* HBr on β-Si3N4(0001) with 6.0 Cl and 6.0 NH per nm², molecular adsorption, coverage 0.67 nm⁻²: rev-vdW-DF2//r²SCAN+rVV10 (remark: not checked against measurements) adsorption energy, defined as E(adsorbate/surface) − E(surface) − E(free adsorbate) -0.15 eV
* monoclinic hafnium oxide (space group P2_1/c, no. 14), (Nb_Hf–Y_Hf) defect complex, charge +1, spin 1/2, about C1 symmetry, nucleus: O with 2 Hf at 2.14 to 2.16 Å and 1 Y at 2.37 Å, with the most spin: DD-PBE0 on HSE06 geometries Fermi contact hyperfine coupling a_iso of ¹⁷O -41.2 MHz, ¹⁷O anisotropic hfi parameter (A∥ − a)/2 -116 MHz, nuclear quadrupole coupling constant of ¹⁷O -14.0 MHz, net unpaired spin inside the atomic Voronoi polyhedron 0.780 electrons